When Sn on Hf's site next to Y on Hf's site in monoclinic HfO2 (P21/c) (charge 0, spin 1/2, about C1 symmetry, nucleus: O with 1 Sn at 2.01 Å, 1 Hf at 2.10 Å, 1 O at 2.23 Å and 1 Y at 2.39 Å, 2.23 Å from the atom with the most spin) is calculated with HSE06, the principal ¹⁷O hyperfine value (smallest in size) is 16.0 MHz, the principal ¹⁷O hyperfine value (middle in size) is 16.6 MHz, the principal ¹⁷O hyperfine value (largest in size) is -158 MHz and the core-polarization part of the isotropic ¹⁷O hyperfine coupling is 50.0 MHz.